crystal	symmetry	case	method	density of states N(E) averaged over approximately E<sub>F</sub> ± 0.2 eV [states/eV per atom]
Hf<sub>4</sub>CN<sub>3</sub>	Pm-3m	(001) in-plane biaxial strain of -0.5%	r2SCAN+rVV10	0.255